Computed values

DFT (PBE) predicts that the AgCs2F4(001) surface [I4/mmm] (d_slab = 14.8 Å) has a surface energy per unit area of 0.07 J m-2. DFT-LDA gives the hafnia(001) surface [Pbca] (d_slab = 5.1 Å) (remark: doubtful: it includes the strain energy of another functional's geometry) a surface energy per unit area of 1.84 J m-2. DFT (PBE) predicts that the rubidium manganese bromide(10-10) surface [P63/mmc] (d_slab = 19.8 Å) has a surface energy per unit area of 0.07 J m-2. DFT (PBE) predicts that the Al12Nb(001) surface [Im-3] (d_slab = 11.4 Å) (remark: doubtful: it includes the strain energy of another functional's geometry) has a surface energy per unit area of 1.03 J m-2. AM05 gives the ordered Cd0.4Zn0.6S(11-20) surface [R3m] (d_slab = 7.8 Å) a surface energy per unit area of 0.38 J m-2. SevenNet-l3i5 (machine-learned potential) predicts that the titanium monosilicide(100) surface [Cmmm] (d_slab = 7.3 Å) has a surface energy per unit area of 1.40 J m-2. PET-OMAD-S (machine-learned potential) predicts that the (110) surface of Hf2CN [P4/mmm] (6.8 Å film) has a surface energy per unit area of 1.72 J m-2. r2SCAN meta-GGA gives the GaHf(11-20) surface [P-6m2] (d_slab = 7.8 Å) (remark: doubtful: it includes the strain energy of another functional's geometry) a surface energy per unit area of 1.42 J m-2. PET-OMat-S (machine-learned potential) predicts that the CdSb2Sn(11-20) surface [R3m] (d_slab = 4.7 Å) has a surface energy per unit area of 0.28 J m-2. DFT (PBEsol) gives the C2NbSi(11-20) surface [P63mc] (d_slab = 4.8 Å) a surface energy per unit area of 1.85 J m-2. DFT-LDA gives the Bi2Cu(101) surface [I4/mcm] (d_slab = 11.0 Å) (remark: doubtful: it includes the strain energy of another functional's geometry) a surface energy per unit area of 0.44 J m-2. r2SCAN meta-GGA predicts that the AuLa(010) surface [Cmcm] (d_slab = 22.7 Å) has a surface energy per unit area of 0.78 J m-2. PET-OMat-S (machine-learned potential) gives the AlCuNi(100) surface [I4mm] (d_slab = 7.3 Å) a surface energy per unit area of 1.92 J m-2. SevenNet-l3i5 (machine-learned potential) predicts that the CoNiPd2(110) surface [Pmm2] (d_slab = 10.6 Å) has a surface energy per unit area of 1.28 J m-2. DFT-LDA gives the H4Li4Rh(001) surface [I4/m] (d_slab = 6.1 Å) a surface energy per unit area of 0.92 J m-2. PET-OMat-S (machine-learned potential) gives the MnP-type zirconium monotelluride(010) surface [Pnma] (d_slab = 7.6 Å) a surface energy per unit area of 0.85 J m-2. DFT (PBE) predicts that the HfO6RuSr2(100) surface [I4/m] (d_slab = 11.4 Å) has a surface energy per unit area of 1.13 J m-2. revPBE gives the Cs2LiS4V(100) surface [Fddd] (d_slab = 4.4 Å) (remark: doubtful: it includes the strain energy of another functional's geometry) a surface energy per unit area of 0.71 J m-2. r2SCAN+rVV10 predicts that the MoSi6W2(001) surface [C222] (d_slab = 6.6 Å) has a surface energy per unit area of 2.44 J m-2. CHGNet 0.3.0 (machine-learned potential) predicts that the L12 FePd3(111) surface (d_slab = 11.0 Å) has a surface energy per unit area of 0.85 J m-2. DFT (PBEsol) predicts that the (010) surface of CoFe [Cmmm] (12.0 Å film) has a surface energy per unit area of 2.65 J m-2. SCAN gives the NaCl-type ytterbium monosulfide(001) surface (d_slab = 8.5 Å) (remark: doubtful: it includes the strain energy of another functional's geometry) a surface energy per unit area of 0.64 J m-2. DFT (PBEsol) predicts that the (11-20) surface of Ta2CAl [R-3m] (9.2 Å film) has a surface energy per unit area of 2.79 J m-2. DFT (PBEsol) gives the beta-tin(001) surface (d_slab = 11.3 Å) a surface energy per unit area of 0.55 J m-2. In the lab, Sn (I41/amd) shows a mean surface energy of 0.685 J/m² (in Sn vapour, wire stretching). r2SCAN meta-GGA gives the As2LaRh2(100) surface [P4/nmm] (d_slab = 8.7 Å) (remark: doubtful: it includes the strain energy of another functional's geometry) a surface energy per unit area of 1.00 J m-2. WC predicts that the (110) face of gupeiite (triiron silicide) (d_slab = 3.9 Å) (remark: doubtful: it includes the strain energy of another functional's geometry) has a surface energy per unit area of 2.70 J m-2. RPBE gives the (100) surface of MgTe3 [P-421m] (7.8 Å film) (remark: doubtful: it includes the strain energy of another functional's geometry) a surface energy per unit area of -0.16 J m-2. EAM (force field) predicts that the (10-10) surface of CuAl3 [P-3m1] (9.6 Å film) has a surface energy per unit area of 0.93 J m-2. DFT (PBEsol) predicts that the AlB2-type hafnium diboride(11-20) surface [P6/mmm] (d_slab = 7.8 Å) has a surface energy per unit area of 3.99 J m-2. DFT-LDA predicts that the (11-20) surface of GaAlNP [R3m] (8.6 Å film) (remark: doubtful: it includes the strain energy of another functional's geometry) has a surface energy per unit area of 0.62 J m-2. PET-OMAD-S (machine-learned potential) gives the CMoNTa(11-20) surface [P-6m2] (d_slab = 10.8 Å) a surface energy per unit area of 1.50 J m-2. DFT (PBE) gives the monoclinic zinc tungstate(001) surface (d_slab = 7.5 Å) a surface energy per unit area of 0.93 J m-2.